Within HSE06-D3(BJ)//r²SCAN+rVV10, the ligand transfer F* + SnCl4 → Cl* + SnFCl3, which hands Cl to a top Al atom (originally bonded to 3 O and 3 F) on fluorinated α-Al2O3(0001), with 15.3 F per nm² (1.37 nm² cell) (remark: not checked against measurements) is found to have a binding energy of the reactant on the surface before reaction (negative if bound) of -0.51 eV and an overall reaction energy for the lowest-energy surface structure found, separated reactants to separated products of 1.38 eV.

Within RPBE//rev-vdW-DF2, TaF* → Ta* + F* on Al-terminated Al3Ta(110) with 9.3 C/nm² precoverage (1.4 nm² surface supercell) (remark: the surface itself rearranges; the layer rearranges into a lower form than its reference; the layer has a lower arrangement that the search missed; the barrier may be too high, as the path starts above the reactants' lowest state; the saddle has no imaginary mode on a rigid slab; counts from the reactant's rearranged layer; the top may be too high, as its layer is in a higher form than the reactant's; the search may have missed a lower arrangement of the layer; may include a further rebuilding of the surface; the barrier may be too low, as DFT didn't follow the whole path) is found to have an activation energy of the reverse reaction from the separately adsorbed products of 2.36 eV.

substitutional Zn on the Si site near the a-SiO2/a-InGaZnO4 interface, model 2 (within a-SiO2, 1.9 Å beyond interface 2, first shell of 4 O) was studied in HISS (remark: one site in one model; includes a wider rearrangement of the stack; involves a charge at which the stack's own anions bond to each other; not converged with the cell's size; the same calculation in HSE06 missed its lab check), where its effective correlation energy U for defect charge q = -1 equals -0.61 eV.

Within r²SCAN-D4//ωB97X-D3(BJ), the gas-phase ligand exchange MoO2F2 + SiH2I2 → MoO2FI + SiH2FI (remark: not checked against measurements) is found to have a reaction enthalpy ΔHr (298 K) of -51.5 kJ mol⁻¹.

Substitutional Au on the Si site in zinc-blende SiGe (F-43m) (ordered alloy, lowest-energy configuration for each charge state) was studied in HSE06 (remark: the spin is unsure; not checked against measurements), where its lowest eigenvalue of the elastic dipole tensor in charge state 0 (positive for lattice expansion) equals -3.8 eV, its second-largest principal component of the elastic dipole tensor for charge state 0 (positive if the defect expands the lattice) equals 1.9 eV and its largest principal value of the elastic dipole tensor in charge state 0 (positive for lattice expansion) equals 10.3 eV.

Mo((CH3)3CN)2Cl2 adsorbed on Mo(110) precovered with 3.4 C2H5 per nm² (1.75 nm² cell) was studied in optB88-vdW//rev-vdW-DF2 (remark: the same calculation in rev-vdW-DF2 missed its lab check on clean surfaces; it may split as it lands), where its Ead (negative = bound) equals -4.26 eV.

Within harmonic transition-state theory on r²SCAN+rVV10//rev-vdW-DF2, the ALD surface step H2O* + Cl* → HCl* + OH* on Ru(0001) with 5.9 nm⁻² of preadsorbed Cl (1.02 nm² surface supercell) (remark: the same calculation in rev-vdW-DF2 missed its lab check on clean surfaces' barriers) is found to have a log10 of the forward rate constant in s⁻¹ at 200 °C, per site at unit coverages of -1.6, a log10 of the forward rate constant in s⁻¹ at 300 °C, per site at unit coverages of 1.0, a log10 of the forward rate constant in s⁻¹ at 400 °C, per site at unit coverages of 2.8 and a log₁₀(k_−1/s⁻¹), reverse step, per site with θ = 1 for each reacting adsorbate, T = 300 °C of 11.6.

A gain peak (mostly the C-H stretch of CH bonded to two C and Ir) in the infrared difference spectrum (after less before, reacting groups only, field normal to the surface, 20 cm-1 line width) of the step RuCp2 → Ru(C5H5)* + C5H5* on O/Ir(111) at θ = 1/4 ML, fcc hollow sites, (2×2) (1.0 nm² supercell) was studied in r²SCAN+rVV10 (remark: such values missed their lab check in r2SCAN+rVV10; the product may have lower forms), where its band position (harmonic approximation) equals 3193 cm^-1.

Within HISS, H interstitial in amorphous In-Al-Zn-O (In:Al:Zn = 3:1:2) (realization no. 6 of the 154-atom cell) (remark: a learned potential made the glass; not checked against measurements) is found to have an E_CBM − ε(+1/-1) for the lowest-energy site at each q (hydride only at q = -1) of -0.47 eV and a +1/-1 transition level depth below the conduction band edge, from the global-minimum site of each charge state of -0.16 eV.

Within r2SCAN, H in an interstitial position adjacent to substitutional Zr on the Y site in cubic Y2O3 (charge state 0, at the Y site with 6 O neighbors at 2.28 Å) (remark: such values missed their lab check, which had only other elements) is found to have an initial-state Y 3d core-level shift ΔEB with respect to the perfect crystal for the atom at 2.0 Å from the defect centre of 0.12 eV, an initial-state Y 3d core-level shift ΔEB with respect to the perfect crystal for the atom at 2.5 Å from the defect centre of 0.03 eV, an initial-state Y 3d core-level shift ΔEB with respect to the perfect crystal for the atom at 3.4 Å from the defect centre of 0.06 eV and an initial-state Y 3d core-level shift ΔEB with respect to the perfect crystal for the atom at 4.4 Å from the defect centre of -0.02 eV.

Ni interstitial migration in zinc-blende GaAs (path: the lowest for long-range travel, charge 0) was studied in PBEsol (remark: the same calculation in r2SCAN missed its lab check), where its lowest principal value of the elastic dipole difference, saddle point minus orientation-averaged ground state (positive = expansive) equals -2.3 eV, its ΔP2 (ΔP1 ≤ ΔP2 ≤ ΔP3), principal values of the saddle-point elastic dipole minus the orientation-averaged ground-state dipole, positive = expansive equals -2.2 eV and its ΔP_max, largest principal elastic dipole of the transition state after subtracting the orientation-averaged ground-state dipole (positive for dilatation of the crystal) equals 1.3 eV.

The reaction Ga(NH3)* + NH3(g) → Ga(NH3)2* at a top Ga atom (originally bonded to 5 F) on GaF3 in amorphous form (surface unit cell of 1.39 nm²) was studied in rev-vdW-DF2//r²SCAN+rVV10 (remark: not checked against measurements; one site of one small amorphous model), where its ligand uptake energy (negative = exothermic) equals -1.68 eV.

HO2⁻-induced Si–O scission in Si(OH)F2-OSi(OH)3 (a cluster mimicking SiO2) in aqueous medium via a pathway that preserves the reagent's O–O bond (extra explicit waters: 3, etchant: 1 M, mechanism: associative) was studied in PBE0-D3(BJ)/SMD//B3LYP-D4 (remark: this method missed its lab check), where its Int3 adduct free energy vs. free reactants (25 °C) equals 10.5 kJ mol⁻¹ and its product-complex free energy at 25 °C, referenced to the free reactants equals -38.5 kJ mol⁻¹.

Within r²SCAN+rVV10, the band of the wag of CH2 bonded to C and N (mixed with the umbrella of CH3 bonded to C; 5 modes per cell) at the reacting site after the step Si-H* + Hf(NEt2)4 → Si-Hf(NEt2)3* + HNEt2 on hydrogen-terminated silicon (100)-(2×1) with one hydrogen atom at each end of every dimer (1.2 nm² supercell) (remark: the product may have lower forms) is found to have a lower end of the band's harmonic frequency range of 1356 cm^-1 and a maximum harmonic wavenumber among the band's modes of 1399 cm^-1.

A suspended 0.47 nm diameter [10-10]-oriented nanowire of Ni2Al3 (P-3m1) (9 atoms/cell, cell formula Al5Ni4) was studied in RPBE on rescaled r²SCAN geometries (remark: partly reconstructed from the ideal cut; functionals differ widely on its moments; its moments gain little, and may vanish with more k-points), where its maximum atomic magnetic moment equals 0.00 Bohr magnetons.

Within r²SCAN on HSE06 geometries, Fe on Ga's site next to interstitial Be in wurtzite GaN (P63mc) (charge +1, spin 2, about Cs symmetry, nucleus: Ga with 4 N at 1.94 to 1.95 Å, 2.9 Å from the atom with the most spin) is found to have a ⁶⁹Ga nuclear quadrupole coupling eQV_zz/h of -4.98 MHz and a ∫(ρ↑ − ρ↓) dV over the atom's Voronoi cell of 0.010 electrons.

Within DD-RSH-CAM, interstitial Pd in ceria (CeO2) (Fm-3m) (remark: a lower state may be missing; this method missed its lab check on levels) is found to have an E_ZPL (hole capture, initial charge +1) of 2.61 eV, a lattice relaxation energy for hole capture by the +1 charge state of 1.51 eV, a mean energy of the phonons coupled to hole capture by a centre of charge +1 of 46 meV, a lower bound on the Huang–Rhys factor S for hole capture in charge state +1 of 33.2, a classical barrier ΔEb for non-radiative hole capture in the +1 charge state of 0.20 eV and an Eem (radiative h⁺ capture, initial charge +1) of 1.09 eV.

Within optB88-vdW//rev-vdW-DF2, the reaction Zr(CH3O)(MeCp)2(CH3)(g) + 3 Al(C2H5)3(g) → ZrAl3(s) + 2 cyclo[C(CH2)CHCHCHCH](g) + 9 C2H4(g) + CO(g) + 13/2 H2(g) + CH4(g) (remark: this method missed its lab check, putting depositions too far uphill) is found to have a ΔE_elec of reaction of 13.51 eV, a reaction free energy ΔG(T = 200 °C, pi = 1 bar for each gas) of 2.00 eV, a reaction free energy ΔG(T = 300 °C, pi = 1 bar for each gas) of 0.00 eV and a reaction free energy ΔG(T = 400 °C, pi = 1 bar for each gas) of -1.99 eV.

Within PBEsol (partly with r²SCAN force constants) + T-matrix and Boltzmann transport, Ni at a substitutional site in diamond (C) (q = +2, without phonon-carrier scattering) (remark: the same calculation in r2SCAN missed its lab check on dopants that give free carriers; from a small supercell, whose images affect the defect strongly) is found to have a lattice heat conductivity for 1 × 10¹⁷ defects per cubic centimetre at room temperature of 2290 W/(m K), a κph (T = 300 K, n_def = 1 × 10¹⁸ cm⁻³) of 2160 W/(m K), a lattice thermal conductivity (LTC) with 1 × 10^19 defects/cm^3 at room temperature of 1570 W/(m K) and a κL at room temperature with 1 × 10²⁰ defects/cm³ of 604 W/(m K).

Within r²SCAN molecular dynamics, the O PKA in InGaZnO4 (layered, Ga/Zn-ordered structure, axes b < a < c, bonded to 3 In and 1 Zn, 182-atom cell at 0 K, kicked along [-0.74 1 -0.52], 51° from pointing at a bonded neighbour, on a line that passes 0.7 Å from the Ga atom 3.8 Å ahead) is found to have a maximum displacement of the primary knock-on atom after a recoil of 11.9 eV of 2.49 Å, a maximum displacement of the primary knock-on atom after a recoil of 14.3 eV of 2.68 Å and a maximum displacement of the primary knock-on atom after a recoil of 15.7 eV of 2.74 Å.

a C dangling bond (backed by three Si, a C adatom over a second-layer C) with added SH near the interface of SiO2 on the polar faces of 4H-SiC (0.4 Å into the amorphous SiO2 from interface 1, the Si face, (0001), of 4H-SiC against SiO2) was studied in HSE06 (remark: one site in one model; the passivant also bonds to other atoms; the defect moves or rebonds away from this site), where its M_tot (spin) for charge state +1 equals 1 Bohr magnetons and its peak single-atom spin from Hirshfeld population analysis, on C, in the +1 charge state equals 0.63 Bohr magnetons.

the surface reaction cyclo[CH(SiI)CHCHCHCH](ads) → cyclo[CH(Si)CHCHCHCH](ads) + I(ads) on Ti5Si3(0001) with mixed Si/Ti termination was studied in harmonic transition-state theory on r²SCAN+rVV10//rev-vdW-DF2 (remark: the same calculation in rev-vdW-DF2 missed its lab check on barriers; run without spin, with rev-vdW-DF2's change with spin added; the program warned about an electronic state; no saddle, as the path falls straight to the products), where its log₁₀(k_−1/s⁻¹), reverse step, per site with θ = 1 for each reacting adsorbate, T = 300 °C equals 2.6.

Within PBE0-D3(BJ)//ωB97X-D3(BJ), the bimolecular gas-phase insertion step SiHCl + SiH3N(CH3)2 → CH3N(CH3)SiH2SiH2Cl (remark: the same calculation in ωB97M-V missed its lab check on activation energies) is found to have an enthalpic barrier at 298 K from infinitely separated reactants along the singlet reaction path of -53.6 kJ mol⁻¹.

an H-occupied O vacancy in amorphous In-Y oxide with In:Y = 5:1 (mean value over the sites) was studied in HSE06 (remark: a learned potential made the glass; not checked against measurements; in r2SCAN it would probably ionise first at some sites), where its lowest single-hop barrier from metal-bound H to hydroxyl, charge state +1 equals 1.16 eV and its minimum single-hop migration barrier of H among metal sites, q = +1 equals 1.33 eV.

Within r²SCAN with half a core hole, an O atom (neighbours Ga at 1.83 Å (which has 4 O), Ga at 1.84 Å (4 O), Zn at 1.97 Å (4 O)) in amorphous gallium-zinc oxide (1:2 Ga:Zn) (pristine structure from quench run 2, 1 eV line broadening, absolute energy scale set by the measured peak of ZnO) (remark: not checked against measurements; a learned potential made the glass) is found to have an O K-edge XANES peak height (absolute cross section, peak 1 of 3) of 1.04 Mb, an O K-edge XAS intensity at the top of peak 2 of 3 (as a cross section) of 1.21 Mb and an absolute height of the 3rd of 3 oxygen K-edge absorption peaks of 0.60 Mb.

CCCHCHCC_ads on rhodium (100) was studied in RPBE//rev-vdW-DF2 (remark: the same calculation in rev-vdW-DF2 missed its lab check), where its formation energy w.r.t. CH4(g) + H2(g) equals 8.09 eV.

Within harmonic transition-state theory on RPBE//rev-vdW-DF2, the reaction AlH(dmap)* → Al(dmap)* + H* on Al/Cu-terminated η2-CuAl(001) (axes b < c < a) (dmap: 1-dimethylamino-2-propoxide) is found to have a decadic logarithm of the forward rate coefficient in s⁻¹ at 200 °C of 6.7, a decadic logarithm of the forward rate coefficient in s⁻¹ at 300 °C of 7.9, a decadic logarithm of the forward rate coefficient in s⁻¹ at 400 °C of 8.7 and a log₁₀(k_−1/s⁻¹), reverse step, per site with θ = 1 for each reacting adsorbate, T = 300 °C of 9.2.

An O atom (neighbours Ga at 1.87 Å (which has 5 O), Ga at 1.88 Å (3 O), In at 2.08 Å (5 O); 2.57 Å from the defect) at an O vacancy (charge 0; the missing O was bonded to 1 In and 2 Ga; nearest metals Ga at 1.6 Å, Ga at 1.6 Å, In at 2.9 Å, Ga at 3.1 Å and Zn at 3.1 Å) in amorphous InGaZnO_x (In/Ga/Zn molar ratio 1/2/1) (broadened by 1 eV, energy scale aligned to the experimental peak of ZnO) was studied in r²SCAN with half a core hole (remark: such values missed their lab check; a learned potential made the glass), where its X-ray absorption onset E_onset at the O K edge (0.25 Mb criterion) equals 532.06 eV, its O K-edge absorption centroid position in the 528–548 eV window equals 538.91 eV, its position of the 1st of 2 absorption peaks at the O K edge equals 535.5 eV and its energy of the 2nd of 2 peaks in the O K-edge XANES equals 538.4 eV.

Within r²SCAN with half a core hole, an O atom (of a hydroxyl; neighbours Ga at 1.91 Å (which has 4 O), In at 2.25 Å (5 O), Zn at 2.45 Å (5 O); H at 0.982 Å; 0.98 Å from the defect) at interstitial H (charge +1; as a hydroxyl; nearest metals Ga at 2.5 Å, In at 2.7 Å, In at 2.9 Å, Zn at 3.1 Å and Ga at 3.1 Å) in amorphous In-Ga-Zn oxide (In:Ga:Zn = 2:3:1) (remark: such values missed their lab check; a learned potential made the glass) is found to have an O K-edge XAS onset shift vs. the same atom in the defect-free structure of 2.34 eV and an O K-edge NEXAFS centroid shift referenced to the same atom without the defect of 1.48 eV.

Within r²SCAN with HSE06 band edges, interstitial Ru in cubic Sc2O3 (Ia-3) (in the growth that favours it most, with chemical potentials relative to the elements of 0 eV for Ru) (remark: a lower state may be missing; not checked against measurements) is found to have a formation energy at the VBM for charge state +2 of -2.21 eV, a formation energy at the VBM for charge state +1 of 1.70 eV, a formation energy at the VBM for charge state 0 of 6.09 eV and a defect formation energy with EF halfway between the VBM and CBM of 3.48 eV.

Within TASK, a Ga dangling bond with N_3 back-bonding and an added H, near the Si3N4-on-GaN(1-100) interface (at a depth of 0.6 Å in the GaN from interface 1) (remark: one site in one model; shallow levels aren't counted; a lower structure may be missing; the carrier is trapped on other atoms nearby) is found to have an energetically favoured charge state with EF at the top of the GaN valence band of 1 e and a thermodynamically stable charge state at EF = E_CBM in GaN of 0.00 e.

Ru on Ga's site in GaAlSb2 (P-4m2) (an ordered alloy) was studied in r²SCAN+rVV10 (remark: this charge state isn't settled), where its r_min(Ru–Sb), charge state q = -1 equals 2.56 Å and its displacement of Ru from the lattice site in charge state -1 equals 0.01 Å.